Calculated properties

Within HSEsol, AgZn2InSe4 (P-3m1) is found to have an enthalpy of formation of -0.6 eV per atom.

AlMn₂C (R3̄m, #166) was studied in DFT-r2SCAN, where its enthalpy of formation equals -0.2 eV per atom.

Within DFT-r2SCAN, BaMnGe (P4/nmm) is found to have an enthalpy of formation of -0.5 eV per atom.

ZrBaO₂ (P3m1, #156) was studied in DFT-r2SCAN, where its enthalpy of formation equals -2.6 eV per atom.

RuAg₃S₈ (R3̄, #148) was studied in optB86b-vdW, where its enthalpy of formation equals -0.2 eV per atom.

WRuNbTe₆ (Pmn2₁, #31) was studied in r2SCAN+rVV10, where its enthalpy of formation equals -0.3 eV per atom.

In2Ge2S3 (Cm) was studied in r2SCAN+rVV10, where its enthalpy of formation equals -0.2 eV per atom.

Within r2SCAN+rVV10, V2Au3P3 (C2/m) is found to have an enthalpy of formation of -0.4 eV per atom.

BiSbSe₄ (C2/m, #12) was studied in r2SCAN+rVV10, where its enthalpy of formation equals -0.3 eV per atom.

Within r2SCAN+rVV10, InGaS (P-3m1) is found to have an enthalpy of formation of -0.5 eV per atom.

LiF (P6₃/mmc, #194) was studied in DFT-r2SCAN, where its enthalpy of formation equals -3.1 eV per atom. Experiment gives LiF (Fm-3m) a formation enthalpy of -616 kJ/mol (298 K).

Within r2SCAN+rVV10, MoSe3 (P2) is found to have an enthalpy of formation of -0.5 eV per atom.

In₃LaO₆ (P3̄m1, #164) was studied in DFT-r2SCAN, where its enthalpy of formation equals -2.2 eV per atom.

Within DFT-r2SCAN, Re₂W₃B₄C₃ (P3m1, #156) is found to have an enthalpy of formation of -0.3 eV per atom.

Within r2SCAN+U, Fe₁₉Zn₄O₃₂ (Cm, #8) is found to have an enthalpy of formation of -1.7 eV per atom.

Within DFT-r2SCAN, TaPt2B (Cmcm) (no spin) is found to have an enthalpy of formation of -0.6 eV per atom.